Computed values

formula; symmetry; functional; remark; energy of formation [eV/atom]
orthorhombic NbW2RuO8; Cmmm; r2SCAN; doubtful: it includes the strain energy of another functional's geometry; -2.1